{"compound": "La3Rh2NiSn3", "space_group": "P-62m", "system": "(10-10) surface, 19.4 Å film", "method": "DFT-HSE06", "vacuum work function [eV]": 2.5}
{"compound": "(010)-oriented LaYCo2 surface", "space_group": "Amm2", "system": "8.0 Å film", "method": "DFT-HSE06", "vacuum work function [eV]": 2.9}
{"compound": "(110)-oriented Au7Ag2In2 surface", "space_group": "C2/m", "system": "6.2 Å film", "method": "DFT-HSE06", "remark": "doubtful: the cells may differ in a second way, such as a distortion that only some of them made, so their differences needn't come from the stated change", "vacuum work function [eV]": 4.5}
{"compound": "RuB", "system": "slab model of the (10-10) surface, about 12 Å thick", "method": "DFT-PBEsol", "vacuum work function [eV]": 5.2}
{"compound": "(100)-oriented Nb6MoRu surface", "space_group": "I4/mmm", "system": "11.3 Å film", "method": "DFT (LDA)", "vacuum work function [eV]": 4.2}
{"compound": "(010)-oriented Ca2AgGaN surface", "space_group": "P21/m", "system": "7.2 Å film", "method": "DFT-r2SCAN", "vacuum work function [eV]": 2.8}
{"compound": "(11-20)-oriented Nb4GaC2P surface", "space_group": "P-6m2", "system": "8.0 Å film", "method": "DFT-HSE06", "vacuum work function [eV]": 3.7}
{"compound": "(101)-oriented MgMo4Ir5 surface", "space_group": "P4/mmm", "system": "11.0 Å film", "method": "DFT-r2SCAN", "vacuum work function [eV]": 4.3}
{"compound": "(110)-oriented CoPd4Al5 surface", "space_group": "P4/mmm", "system": "4.2 Å film", "method": "DFT-r2SCAN", "remark": "doubtful", "vacuum work function [eV]": 4.8}
{"compound": "(100)-oriented SnAs surface", "space_group": "I4mm", "system": "9.9 Å film", "method": "DFT-HSE06", "vacuum work function [eV]": 4.9}
{"compound": "UMoC2", "space_group": "Pnma", "system": "(001) surface, 16.5 Å film", "method": "DFT-r2SCAN", "vacuum work function [eV]": 4.8}
{"compound": "(10-10)-oriented Hf2RuAl3 surface", "space_group": "P63/mmc", "system": "4.5 Å film", "method": "DFT-r2SCAN", "vacuum work function [eV]": 3.7}